DFT results

monoclinic Al6Fe5Mn (C2/m)
functional: r²SCAN
V/N: 12.7 Å^3/atom

layered FeLiO2
functional: r2SCAN+U
magnetic moment: 0.00 μB/atom